Calculated properties

| formula | space group | functional | lowest zone-center optical phonon frequency (negative if imaginary) [1/cm] |
|---|---|---|---|
| PdCoSi | P-62m | PET-OMat-S (machine-learned potential) | 104.5 |